crystal; space group; case; theory; remark; result
oxygen vacancy near the interface of silicon (001) with Si4O5N2; -; 4.3 Å into the amorphous Si4O5N2 from interface 1, at a site bonded to 2 Si, Fermi level at the VBM of Si, against O2 molecules; r2SCAN; "one site in one model; not checked against measurements"; "defect formation energy in charge state +2 8.52 eV; defect formation energy in charge state +1 8.05 eV; defect formation energy in charge state 0 5.61 eV"
cluster of 4 aluminum atoms on the ruthenium (0001) surface with a quarter monolayer of oxygen ordered (2×2) in hcp hollow sites; -; lowest form found, unreacted with the surface; PBEsol; "the same calculation in r2SCAN+rVV10 missed its lab check; a larger cell may hold a lower, longer shape; rests on an intact structure that is metastable against reacting with the surface"; "cluster binding energy per atom vs. separated adatoms on the surface (positive = bound) 0.16 eV; detachment energy of one atom to an isolated adatom 0.27 eV; formation energy per atom relative to the bulk metal -0.46 eV; energy released per atom on forming the adsorbed cluster from free gas-phase atoms (positive if exothermic) 4.27 eV; binding energy relative to separate adsorbed clusters of 2 and 2 atoms (positive if bound) 0.51 eV"
InGaZnO4 (amorphous); -; "O atom (bonded to 1 Ga and 3 Zn; 3.43 Å from the defect) at an O vacancy (charge +2; the missing O was bonded to 1 Ga and 2 Zn; nearest metals Zn at 2.2 Å, Ga at 2.5 Å, Zn at 2.8 Å, Ga at 3.1 Å and Ga at 3.5 Å)"; r2SCAN; "such values missed their lab check; a learned potential made the glass"; "C_Q (e²qQ/h) of ¹⁷O -2.27 MHz; electric-field-gradient (EFG) asymmetry η 0.69"
amorphous In-Ga-Zn oxide (In:Ga:Zn = 1:1:4); -; "Zn atom (bonded to 4 O; 2.73 Å from the defect) at interstitial H (charge +1; as a hydroxyl; nearest metals Zn at 2.5 Å, Zn at 2.5 Å, In at 2.6 Å, Zn at 2.7 Å and In at 2.7 Å)"; r2SCAN; "such values missed their lab check; a learned potential made the glass; includes a lasting rearrangement of the glass"; "C_Q (e²qQ/h) of ⁶⁷Zn -8.2 MHz; electric-field-gradient (EFG) asymmetry η 0.60"
C; Fd-3m; in shear on (111) along [11-2], other stresses relaxed; PBEsol; the same calculation in r2SCAN missed its lab check; theoretical shear strength at the first true-stress peak 92.7 GPa
cubic MgO (100) slab model (rock salt, Fm-3m, 8 cation layers, no substrate); -; bare; r2SCAN+rVV10; this method missed its lab check; "cation interlayer relaxation Δd_1,2 vs. bulk (counted from the surface inward, top and bottom averaged) -1.1 %; cation interlayer relaxation Δd_2,3 vs. bulk (counted from the surface inward, top and bottom averaged) 0.1 %; cation interlayer relaxation Δd_3,4 vs. bulk (counted from the surface inward, top and bottom averaged) -0.2 %; cation interlayer relaxation Δd_4,5 vs. bulk (counted from the surface inward, top and bottom averaged) -0.1 %"
gaseous SiMe2Cl2; -; name: dichlorodimethylsilane; binary-encounter-Bethe (BEB) theory on Hartree-Fock orbitals with an ωB97M-V threshold; not checked against measurements; "Maxwellian-averaged ionization rate coefficient at an electron temperature of 2 eV 1.9e-16 m³/s; Maxwellian-averaged ionization rate coefficient at an electron temperature of 3 eV 2e-15 m³/s; Maxwellian-averaged ionization rate coefficient at an electron temperature of 5 eV 1.6e-14 m³/s; Maxwellian-averaged ionization rate coefficient at an electron temperature of 10 eV 9.4e-14 m³/s"
reaction Ni(Me-amd)2* + H* → Ni(Me-amd)* + HMe-amd* on Si-terminated NiSi2(111); -; HMe-amd: N,N'-dimethylacetamidine, Me-amd: N,N'-dimethylacetamidinate; harmonic transition-state theory on r2SCAN+rVV10//rev-vdW-DF2; "the same calculation in rev-vdW-DF2 missed its lab check on barriers; the saddle is only one stage's, and another may be higher; DFT didn't follow the whole path"; "lg(kf/s⁻¹) at 200 °C, site-normalised, unit coverages -1.9; lg(kf/s⁻¹) at 300 °C, site-normalised, unit coverages 0.7; lg(kf/s⁻¹) at 400 °C, site-normalised, unit coverages 2.5; log10 of the reverse rate constant in s⁻¹ at 300 °C, per site at unit coverages -4.4"
the gas-phase dissociative ionization e⁻ + MoO2ClI → MoO2I⁺ + Cl + 2 e⁻; -; -; r2SCAN-D4//ωB97X-D3(BJ); not checked against measurements; 0 K thermochemical limit for the reaction 13.24 eV
(101) surface of α-cristobalite SiO2 with a single-silanol density of 4.9 nm⁻²; -; etch step (*O)3SiBr + HF(g) + H2O(g) → (*O)2SiBrF + *OH + H2O(g) (HF breaking the Si-O back bond, with H2O as the proton's relay), 1.63 nm² cell; transition-state theory on HSE06-D3(BJ)//r2SCAN+rVV10 with a CCSD(T) cluster correction; "r2SCAN+rVV10 missed its lab check on barriers; the products lie above the transition state"; "common logarithm of the rate coefficient in s⁻¹ for crossing the barrier from the adsorbed state at 25 °C -14.6; common logarithm of the rate coefficient in s⁻¹ for crossing the barrier from the adsorbed state at 250 °C -3.1; common logarithm of the rate coefficient in s⁻¹ for crossing the barrier from the adsorbed state at 600 °C 3.0"
amorphous HfO2 with 6.7 OH per nm²; -; "HfCl4 adsorbed on a full inhibitor layer of 2,2,6,6-tetramethyl-3,5-heptanedione (enol) (bound by Hthd + OH* → C11H19O2* + H2O; 1.7 per nm²), less one molecule per cell,, 1.19 nm² cell"; rev-vdW-DF2//r2SCAN+rVV10; "not checked against measurements; one patch of a glass that a learned potential made"; adsorption energy for molecular (undissociated) adsorption, negative if favorable -2.17 eV
H-terminated Si(111) with one H per top-layer Si atom; -; etch step (*Si)3SiH + HCl(g) → (*Si)2SiHCl + *SiH (HCl breaking the Si-Si back bond), 1.15 nm² cell; transition-state theory on ωB97M-V//r2SCAN+rVV10 with a CCSD(T) cluster correction; r2SCAN+rVV10 missed its lab check on barriers; "base-10 logarithm of the forward rate per unoccupied site in s⁻¹, from the gas at 1 Torr, 25 °C -28.8; base-10 logarithm of the forward rate per unoccupied site in s⁻¹, from the gas at 1 Torr, 250 °C -15.1; base-10 logarithm of the forward rate per unoccupied site in s⁻¹, from the gas at 1 Torr, 600 °C -7.6; log10 of the unimolecular rate constant in s⁻¹ at 25 °C, adsorbed state to transition state -21.7"
hydroxyl-covered (0001) face of alpha-Al2O3 bearing 15.3 bridged OH groups per square nanometre; -; "surface O atom (bonded to H and 2 Al, and to Hf of the adsorbate; donating 2 H bonds to O; 0.1 Å above the adsorbate-free surface's top heavy atom; one of 2 alike) beside the adsorbed product of the step O-H* + Hf(NEtMe)4 → O-Hf(NEtMe)3* + HNEtMe, coverage 0.73 per nm²"; r2SCAN+rVV10; the product may have lower forms; "oxygen–hydrogen bond length 0.98 Å; minimum O–Al bond length 1.84 Å; longest O–Al bond length 2.06 Å; r(O_surf–Hf_ads) 2.36 Å; shortest donated H-bond distance d(H···O) 2.02 Å"
gas-phase DI channel e⁻ + RhF(CO)2 → 2e⁻ + Rh(CO)2⁺ + F; -; -; B2GP-PLYP-D3(BJ)//ωB97X-D3(BJ); "not checked against measurements; a ground state's spin is unsure"; 0 K thermochemical limit for the reaction 12.32 eV
the gas-phase dissociative electron attachment e⁻ + BF3(thf) → BF3⁻ + THF; -; thf: tetrahydrofuran; ωB97M-V//ωB97X-D3(BJ); not checked against measurements; 0 K thermochemical limit for the reaction 1.32 eV
pair of neutral O and Fe atoms in vacuum; -; lowest electronic state found, spin-unrestricted; scalar-relativistic r2SCAN; -; "⟨S²⟩ value at R = 0.9 Å 0.00; ⟨S²⟩ value at R = 1 Å 0.00; ⟨S²⟩ value at R = 1.1 Å 6.00; ⟨S²⟩ value at R = 1.2 Å 6.01; ⟨S²⟩ value at R = 1.3 Å 6.01; ⟨S²⟩ value at R = 1.4 Å 6.01"
clean W(100); -; one impact of a neutral 15 eV He atom, incident along the normal, on a line that passes 1.08 Å from W at the top and 1.44 Å from W 1.5 Å below the top, slab at 0 K, at the moment of the greatest force on the projectile; RPBE on r2SCAN geometries; "not checked against measurements; one trajectory, not a mean"; relative potential energy (reference: substrate at rest, projectile far from the surface) 12.27 eV
aqueous cleavage of the Si-Si bond of SiH2(OH)-SiH2BH3⁻ (a cluster model of boron-doped silicon) by HF2⁻; -; 3 further explicit waters, etchant at 1 mol/L, associative path; r2SCAN-D4/SMD//B3LYP-D4; "this method missed its lab check; continuum solvation is poor at so high a charge"; "Gibbs free energy of activation ΔG‡ at 25 °C for the greatest climb from the reactants or any previously reached minimum 115.1 kJ/mol; per-bond log10 TST rate (rate in s⁻¹) for 1 M etchant at T = 25 °C -7.4"
antipolar Pbca Hf0.5Zr0.5O2 co-doped with 6.25% Gd and 3.12% Ce on the cation sublattice and charge-compensated by 1.56% vacancies on the O sublattice; -; stress-free, one quasi-random Zr15Hf14Gd2CeO63 cell; LDA; not checked against measurements; "shortest pseudocubic lattice parameter 5.007 Å; second-longest pseudocubic lattice parameter 5.061 Å; longest cell edge in the pseudocubic setting 5.210 Å"
gas-phase dissociative ionization e⁻ + Rh(EtCp) → Rh + EtCp⁺ + 2 e⁻; -; -; PBE0-D3(BJ)//ωB97X-D3(BJ); "not checked against measurements; a ground state's spin is unsure; an atom's spin-orbit lowering may be too small"; 0 K thermochemical limit for the reaction 10.82 eV
perovskite LaAlO3; -; (110) film at -2% biaxial strain, space group Imma, pseudocubic axes a ≤ b, single domain at 0 K and fixed strain; r2SCAN+rVV10 with PBEsol's Born charges and ε∞; not checked against measurements; "lowest principal static dielectric constant 21.6; second-largest eigenvalue of the total (electronic + ionic) dielectric tensor 22.8; largest principal zero-frequency dielectric constant 24.5"
HfSb2; P4/nmm; r2SCAN structure; r2SCAN + spin-orbit coupling; -; "G/A (ballistic) across (001) 0.175 ×10¹⁵ S/m²; G/A (ballistic) across (100) 0.448 ×10¹⁵ S/m²; G/A (ballistic) across (110) 0.407 ×10¹⁵ S/m²; G/A (ballistic) across (101) 0.409 ×10¹⁵ S/m²; G/A (ballistic) across (111) 0.391 ×10¹⁵ S/m²"
layer of atomic O on the Si-terminated C54-TiSi2(111) surface; -; axes a < b < c, 4.4 O atoms/nm²; rev-vdW-DF2; "this method missed its lab check on pure metals; the clean surface is partly reconstructed"; mean adsorption energy per O atom (O taken from gaseous H2O minus H2, negative if exothermic) -1.32 eV
organosilicate glass (SiCOH) with two methyl groups to three Si (modelled as Si27C18O45H54); -; reaction Si-CH3 + H2O → Si-OH + CH4 of one molecule with one Si-CH3 bond, mean over 3 typical bonds; PBE0-D3(BJ) on r2SCAN+rVV10 geometries; "barely checked against measurements; the glass is a bond-switching model; probably about 0.2 eV too low, to judge by coupled cluster on molecules"; "transition-state energy relative to the gas-phase molecule and pristine glass 1.88 eV; energy barrier relative to the most stable pre-reaction complex at the bond 2.24 eV"
[010](201) symmetrical tilt boundary in rutile-type SnO2; -; -; HSE06; "not checked against measurements; may depend on the cell's size"; work of separation of the interface 1.30 J/m2
the reaction CHOH* → HCO* + H* on Si-terminated TaSi2(10-12); -; -; RPBE//rev-vdW-DF2; "not checked against measurements; the surface itself rearranges"; reaction energy with each species adsorbed separately -0.52 eV
SiGe (F-43m) with B on 6.25% of the Si sites (1.5×10²¹ cm⁻³); -; ordered alloy, periodic array of neutral dopants, at the undoped r2SCAN lattice, no spin-orbit coupling; LAK on r2SCAN geometries; not checked against measurements; free holes per dopant 1
h-BN; P63/mmc; vacancy on the B sublattice, at the measured lattice, charge -2, spin 1/2, about Cs symmetry, nucleus: N with 2 B at 1.39 to 1.40 Å, with the most spin, mean of 2 alike; HSE06; -; "¹⁴N A-tensor eigenvalue of smallest magnitude 76.6 MHz; intermediate-magnitude principal value of the ¹⁴N hyperfine tensor 79.8 MHz; principal ¹⁴N hyperfine coupling constant of largest magnitude 144 MHz; core contribution to A_iso(¹⁴N) -21.5 MHz"
Ga2O3 (amorphous); -; O atom (neighbours Ga at 1.85 Å (which has 4 O), Ga at 1.85 Å (4 O), Ga at 2.02 Å (5 O)), defect-free, quenched sample 2, 1 eV broadening, energy scale calibrated to ZnO's measured peak; r2SCAN with half a core hole; "not checked against measurements; a learned potential made the glass"; "cross section at the 1st of 2 maxima in the O K-edge NEXAFS spectrum 1.41 Mb; O K-edge XAS peak cross-section (peak 2 of 2) 0.82 Mb"
oxygen vacancy near the a-HfO2/a-SiO2 interface; -; 5.5 Å into the amorphous HfO2 from interface 1, total charge +2, reaction: H in the O vacancy + H on a nearby anion → the vacancy + H2; HISS + transition-state theory with a kT/h prefactor; "one path at one site in one model; not checked against measurements"; "log10(kf/s⁻¹) with zero-point energy correction at 125 °C -0.5; log10(kf/s⁻¹) with zero-point energy correction at 400 °C 5.2"
Ta; Im-3m; S on Ta's site at the top of the slip by 1/2[1-11] on (110); PBEsol on r2SCAN geometries; "not checked against measurements; a lower structure may be missing"; E_seg at the site nearest the fault plane, negative for binding -0.717 eV
clean Mo(110); -; "tricarbonyl(cycloheptatriene)molybdenum adsorbed on a full inhibitor layer of bis(dimethylamino)dimethylsilane (bound by SiMe2(NMe2)2 → SiC6H17N2* + ½ H2; 2.0 per nm²), 1.54 nm² cell, gas at 10 Pa"; transition-state theory on rev-vdW-DF2//r2SCAN+rVV10; "not checked against measurements; it binds more strongly between the inhibitors; with estimated vibrations"; base-10 logarithm of the equilibrium fractional coverage of the intact adsorbate at 250 °C, without reactions -9.2